First-principles data

compound  case  functional  remark  result
monoclinic HfO2  (Al(Hf)–Al(Hf)) defect complex, charge -1, spin 1/2, about C1 symmetry, nucleus: Hf with 7 O at 2.03 to 2.32 Å, 4.81 Å from the atom with the most spin  HSE  this charge is never the stable one; the isotropic part lacks core polarization  isotropic component of the ¹⁷⁷Hf hyperfine tensor 1.37 MHz; dipolar ¹⁷⁷Hf hyperfine coupling constant T (A∥ = a_iso + 2T) 0.26 MHz
MgCp2 adsorbed on a free monolayer of WS2  molecular adsorption, coverage 0.72 nm⁻²  r²SCAN+rVV10  not checked against measurements  adsorption energy, negative when adsorption is favourable -0.51 eV